reaction Ti(N(CH3)2)3(Cp)* → Ti(cyclo[CCHCHCHCH])(N(CH3)2)3* + H* on Si-terminated C54-TiSi2(111) precovered with 13.2 H per nm², simulation cell of 1.82 nm² in the surface plane; harmonic transition-state theory on rev-vdW-DF2 (remark: this method missed its lab check on clean surfaces' barriers; the layer has a lower arrangement that the search missed; the surface itself rearranges; counts from the reactant's rearranged layer; the top may be too high, as its layer is in a higher form than the reactant's; the search may have missed a lower arrangement of the layer; may include a further rebuilding of the surface; may be too fast, as any rise to the separated fragments isn't counted); base-10 logarithm of the reaction probability per incident gas molecule at 300 °C, if not blocked by the layer -11.0
atomic H adsorbed on Al-terminated RuAl(100) precovered with 3.1 (Cp) per nm², simulation cell of 1.61 nm² in the surface plane; RPBE//rev-vdW-DF2 (remark: the same calculation in rev-vdW-DF2 missed its lab check on clean surfaces); formation energy E_f with respect to gaseous H2 -0.11 eV
β-Si3N4(0001) functionalized with 6.0 NH2 and 6.0 NH per square nanometer, reaction N-H* + In(acac)3 → N-In(acac)2* + Hacac (first ligand exchange), periodic cell with a 1.50 nm² cross section; rev-vdW-DF2//r²SCAN+rVV10 (remark: r2SCAN+rVV10 missed its lab check on barriers; a higher saddle may lie on the way; no saddle was found); activation energy from the adsorbed state 1.57 eV; overall E_a (max. rise from any state to a later state, incl. desorption) 1.57 eV
HCOOH adsorbed on Mo(110) precovered with 1.1 PhMe per nm², simulation cell of 1.75 nm² in the surface plane; optB88-vdW//rev-vdW-DF2 (remark: the same calculation in rev-vdW-DF2 missed its lab check on clean surfaces); adsorbate binding energy (negative = attractive) -1.72 eV
α-quartz SiO2(0001) with 9.7 geminal silanols per nm², then modified (added HF: 1.4 per nm²), recoil ejection of H2O from the surface, kick along the outward normal to the group H2O as a whole, which has no covalent bonds to the surface and whose H is outermost, 1.44 nm² cell at 0 K; r²SCAN+rVV10 on r²SCAN geometries (remark: not checked against measurements); energy to remove a neutral H2O fragment to infinity without any relaxation 0.84 eV
the reaction CH2NH2* → CHNH2* + H* on Si-terminated Mo5Si3(110); harmonic transition-state theory on r²SCAN+rVV10//rev-vdW-DF2 (remark: the same calculation in rev-vdW-DF2 missed its lab check on barriers); decadic logarithm of the forward rate coefficient in s⁻¹ at 200 °C 4.2; decadic logarithm of the forward rate coefficient in s⁻¹ at 300 °C 5.6; decadic logarithm of the forward rate coefficient in s⁻¹ at 400 °C 6.6; log10 of the reverse rate constant in s⁻¹ at 300 °C, per site at unit coverages 4.1
reaction Ir(C2H4)2(acac)* → Ir(CH3C(O)CC(CH3)O)(C2H4)2* + H* on Ir(111) precovered with 5.0 C2H5 per nm², 1.61 nm² cell, acac: acetylacetonate; harmonic transition-state theory on rev-vdW-DF2 (remark: this method missed its lab check on clean surfaces' barriers; the barrier may be far too high, as the top wasn't joined to the reactant; any barrier to entering the layer is left out; no saddle, as the path falls straight to the products; may be too fast, as any rise to the separated fragments isn't counted); base-10 logarithm of the reaction probability per incident gas molecule at 300 °C, if not blocked by the layer -22.5
GaN, magnesium on the gallium site paired with magnesium on the gallium site (Mg_Ga–Mg_Ga), charge -1, spin 1/2, about Cs symmetry, nucleus: N with 2 Ga at 1.93 Å and 2 Mg at 2.10 to 2.14 Å, with the most spin; r²SCAN on HSE06 geometries (remark: in a test radical the isotropic part was over 25% off the all-electron value); isotropic hyperfine parameter A_iso of ¹⁴N 31.5 MHz; ¹⁴N dipolar HFCC A_dip (A∥ = A_iso + 2A_dip) 26.1 MHz